Computed values

r2SCAN+rVV10//rev-vdW-DF2 run on CCHCHCHCC + O → CCHCCHCC + OH reaction with all species adsorbed on Ru(10-15) (remark: the same calculation in rev-vdW-DF2 missed its lab check; the barrier may be too low, as DFT didn't follow the whole path; the barrier may be far too high, as the path may not begin at the reactant's lowest pose) finished: activation barrier from reactants adsorbed at infinite separation = 2.44 eV
optB88-vdW//rev-vdW-DF2 run on conversion of surface-bound Al(CH3)3Cl and MoCl3 into surface-bound Al(CH3)2Cl and Mo(CH3)Cl3 on Mo(111) (remark: the same calculation in rev-vdW-DF2 missed its lab check; the barrier may be far too high, as the path may not begin at the reactant's lowest pose; only an estimate, as no saddle converged) finished: activation barrier from reactants adsorbed at infinite separation = 2.25 eV